DFT results

Formula & Space group & System & Method & Electron effective mass m* [m_e] \\
\hline
triclinic Li$_{3}$AgH$_{4}$Se$_{2}$S$_{2}$ & P1 & superlattice period 1 + 1 & r²SCAN & 0.41 \\
Cd4MgHgSe4Te2 & Pmm2 & 1 + 1 superlattice & r²SCAN & 0.09 \\
InSH & Pm & - & MS0 & 0.34 \\
rhombohedral Cd$_{3}$MgSe$_{2}$S$_{2}$ & R3m & superlattice period 4 + 4 & r²SCAN & 0.16 \\
tetragonal Al$_{2}$S$_{2}$Te & I4$_{1}$md & - & r²SCAN & 0.50 \\
tetragonal LaYAl$_{2}$O$_{6}$ & P4/mmm & superlattice period 1 + 1 & GGA-PBEsol & 0.49 \\
orthorhombic CsScCdS$_{3}$ & Cmcm & - & TPSS & 1.48 \\
trigonal KNaCu$_{2}$TeSe & P-3m1 & superlattice period 2 + 2 & HSE & 0.16 \\